Simulation summary

CsIF2 (space group P63/mmc) was studied in PBEsol+D3(BJ) (remark: without LO-TO splitting), where its maximum zone-center phonon frequency (no LO-TO splitting) equals 474 cm⁻¹.
Within r²SCAN+D3(BJ), ZnCdSSe (space group P3m1, #156) (remark: without LO-TO splitting) is found to have a maximum zone-center phonon frequency (no LO-TO splitting) of 336 cm⁻¹.
Within HISS+SOC, IrMoGe (space group F-43m, #216) (remark: without LO-TO splitting) is found to have a maximum zone-center phonon frequency (no LO-TO splitting) of 241 cm⁻¹.
Within GFN1-xTB (tight binding), GeSi10C (space group P3m1, #156) (remark: without LO-TO splitting) is found to have a maximum zone-center phonon frequency (no LO-TO splitting) of 642 cm⁻¹.
Within GGA-PBEsol, NiIrMoW (space group Pmmm, #47) (remark: without LO-TO splitting) is found to have a maximum zone-center phonon frequency (no LO-TO splitting) of 221 cm⁻¹.
TaAlW6 (space group P4/mmm) was studied in GGA-PBEsol (remark: without LO-TO splitting), where its maximum zone-center phonon frequency (no LO-TO splitting) equals 311 cm⁻¹.
In2V3TaC2 (space group P3m1, #156) was studied in GGA-PBEsol (remark: without LO-TO splitting), where its maximum zone-center phonon frequency (no LO-TO splitting) equals 693 cm⁻¹.
Within PET-OMAD-S (machine-learned potential), Ba2PI (space group R3m, #160) (remark: without LO-TO splitting) is found to have a maximum zone-center phonon frequency (no LO-TO splitting) of 207 cm⁻¹.
NiMo (space group P4/nmm, #129) was studied in r²SCAN (remark: without LO-TO splitting), where its maximum zone-center phonon frequency (no LO-TO splitting) equals 234 cm⁻¹.
YbNi4Cd (space group F-43m) (-3% biaxial strain in the (111) plane, other dimensions held) was studied in r²SCAN (remark: without LO-TO splitting), where its maximum zone-center phonon frequency (no LO-TO splitting) equals 351 cm⁻¹.
Within GGA-PBEsol, SnNiSc (space group P6_3mc, #186) (remark: without LO-TO splitting) is found to have a maximum zone-center phonon frequency (no LO-TO splitting) of 247 cm⁻¹.
Within GGA-PBEsol, Zr4GeSi (space group I422, #97) ((100)-plane biaxial strain: -1.5%) (remark: without LO-TO splitting) is found to have a maximum zone-center phonon frequency (no LO-TO splitting) of 336 cm⁻¹.